First-principles data

Q: What does r2SCAN give for alunite (KAl₃(SO₄)₂(OH)₆)?
A: The rate of change of the band gap with pressure is 101 meV/GPa, the calculated change in band gap per unit volumetric strain is -5.57 eV, the calculated derivative of the smallest direct gap with respect to ln V is -5.43 eV and the bulk modulus is 55.4 GPa.

Task: estimate the r2SCAN result for Ta₃Mn₂Rh [P4/mmm].
Answer: ε″ (interband, 0.5 eV) 81, ε″ (interband, 0.75 eV) 45, ε″ (interband, 1 eV) 40, ε″ (interband, 1.25 eV) 31, ε″ (interband, 1.5 eV) 27 and ε″ (interband, 2 eV) 28

Q: What does r2SCAN+rVV10 give for KCdSb [Pnma]?
A: The Sb 5p orbital occupancy per atom is 4.6 and the occupied Sb 5p band center relative to the valence band maximum is -1.91 eV.

Q: What does r2SCAN give for Nb₂IrPd [P4/mmm]?
A: The average Bader charge of Nb is 1.07 e, the average Bader charge of Ir is -1.31 e and the average Bader charge of Pd is -0.83 e.

Q: What does r2SCAN give for Ca₂MgIn₆ [P3̄m1]?
A: The Ca 3d partial density of states at the Fermi level per eV per Ca atom is 0.33, the In 5s partial density of states at the Fermi level per eV per In atom is 0.058 and the In 5p partial density of states at the Fermi level per eV per In atom is 0.33.

Q: What does r2SCAN give for Ce₃FeAlS₇ [P6₃]?
A: The mean atoms-in-molecules (AIM) basin volume for Ce is 19.9 Å3, the mean atoms-in-molecules (AIM) basin volume for Fe is 10.8 Å3, the mean atoms-in-molecules (AIM) basin volume for Al is 4.9 Å3 and the mean atoms-in-molecules (AIM) basin volume for S is 27.3 Å3.

Task: estimate the r2SCAN+rVV10 result for BaCaNi [P21/m].
Answer: width of the energy range where the principal components of Re ε differ in sign 0.00 eV and mean imaginary dielectric constant ε₂ due to interband transitions at wavelengths of 800 to 2500 nm 26

Q: What does r2SCAN give for K₂Hg₂TeO₆ [C2/m]?
A: The K-site Vzz is -3.18 ×10²¹ V/m², the quadrupole asymmetry parameter for potassium is 0.58, the K quadrupolar coupling magnitude is 4.64 MHz, the highest K NQR frequency is 2.45 MHz, the Te-site Vzz is 5.90 ×10²¹ V/m² and the quadrupole asymmetry parameter for tellurium is 0.45.